Compound; Symmetry; Method; ΔH_mix relative to BaTeSe2 (P4mm) and BaTeS2 (P4mm) [meV/atom]
Ba2Te2Se3S; No. 38; PET-MAD-S 1.6 (machine-learned potential); 5.793